DFT results

GGA-PBE predicts that Ag2ZnSnO4 in C2/m has an incompressibility of 109 GPa.

SevenNet-0+D3(BJ) (machine-learned potential) predicts that NaLi3Ta2Nb2O12 in Cm has an incompressibility of 67 GPa.

SevenNet-0 (machine-learned potential) gives MgCdZn3O5 in R3m an incompressibility of 116 GPa.

SevenNet-0+D3(BJ) (machine-learned potential) predicts that HfSnS2Se2 in Pm has an incompressibility of 37 GPa.

rev-vdW-DF2 gives AsP3 in R-3m (remark: doubtful: differences from other cells or methods may come from unequal k-meshes, smearings or other settings) an incompressibility of 53 GPa.

SevenNet-l3i5 (machine-learned potential) predicts that ordered Si0.25Ge0.75 in P-4m2 has an incompressibility of 72 GPa.

PET-MAD-S 1.6 (machine-learned potential) predicts that BeSnAs2 in R3m has an incompressibility of 62 GPa.

MACE-MPA-0 (machine-learned potential) gives Zr2Pt2Si3Ge in Pmm2 an incompressibility of 125 GPa.

MACE-MPA-0+D3(BJ) (machine-learned potential) gives NaLiTa2O6 in R3 an incompressibility of 124 GPa.

SevenNet-0 (machine-learned potential) gives NaAg3Ta2Sb2O12 in R3 an incompressibility of 169 GPa.

PET-OMat-S+D3(BJ) (machine-learned potential) gives In2Ga2SSe3 in Cm an incompressibility of 29 GPa.

GGA-PBE gives Al2InGa3N6 in C2/m an incompressibility of 208 GPa.